DFT results

We ran r2SCAN meta-GGA on Hf2GeN (P63/mmc) and found that its density of states within about 0.2 eV of the Fermi energy is 0.334 states/eV per atom.